[SCAN] CoPt₄Pd₃Si₈ (Pm, no. 6): density of states within about 0.4 eV of the Fermi energy = 0.240 states/eV per atom
[TPSS] Zn₄S₂SeTe (Pmm2, no. 25): calculated energy band gap = 1.3 eV
[DFT-PBE] Sr₂ScNbO₆ (P4/mmm, no. 123): calculated Eg (direct) = 0.976 eV
[hybrid DFT (HSE06)] Pb2TiSnO6 (Pmm2): calculated energy band gap = 3.1 eV
[BLYP] AlBN₂ (P3m1, no. 156), uniaxially strained by -1.2% along [0001]: average ε∞ = 4.674, directionally averaged long-wavelength refractive index = 2.162, birefringence (ne − no) = -0.025
[DFT-PBEsol] HfTeF₂ (P4/mmm, no. 123), under biaxial strain of +2% in the (001) plane, other dimensions fixed: ⟨dNN⟩ = 2.254 angstrom
[DFT-PBE] MoWS₆ (P4mm, no. 99) (remark: doubtful): lattice parameter c = 6.594 angstrom
[DFT (LDA)] RhMn (P4/mmm, no. 123) (remark: not the ground state): enthalpy of formation = 0.0 eV per atom